DFT (r2SCAN) gives ZrNb3C4 [Pm-3m] a work of adhesion to Zn(0001) by r2SCAN of 0.96 J/m² and a wetting ratio with Zn(0001) by r2SCAN of 1.237.
DFT (r2SCAN) gives ZrSi2O6 [C2/c] (partner: Zn(0001), face: (1 1 0)) a work of adhesion to Zn(0001) by r2SCAN of 0.30 J/m², a wetting ratio with Zn(0001) by r2SCAN of 0.38 and an energy of the interface with Zn(0001) by r2SCAN of 1.05 J/m².